* tetragonal (P42/nmc) HfO2 with K on 6.25% of the cation sites and compensating vacancies on 4.69% of the O sites, stress-free, one quasi-random Hf30K2O61 cell: r²SCAN+rVV10 (remark: the tetragonal cell is distorted, and is tetragonal only on average) effective coordination number of potassium 7.0, mean bond distance of K to its bonded neighbours 2.570 angstrom, effective coordination number of hafnium 6.5, mean bond distance of Hf to its bonded neighbours 2.127 angstrom, effective coordination number of oxygen 3.4, mean bond distance of O to its bonded neighbours 2.134 angstrom